{"formula": "K2BiHCl6", "sg": "P1", "xc": "r2SCAN with spin–orbit coupling", "spin-orbit-induced spin splitting in the valence band [meV]": 0.00, "spin-splitting parameter α of the valence band [eV Å]": 0.09, "spin splitting Δ_CB [meV]": 220, "conduction-band spin-splitting coefficient α [eV Å]": 0.75}
{"formula": "NaPuCl5", "sg": "C2/c", "xc": "r2SCAN+U", "zz component of the Na electric-field-gradient tensor in its principal axis system [×10²¹ V/m²]": -0.43, "η of the EFG at Na": 0.35, "Na NQCC (absolute value) [MHz]": 1.07, "highest nuclear quadrupole resonance frequency of sodium [MHz]": 0.545}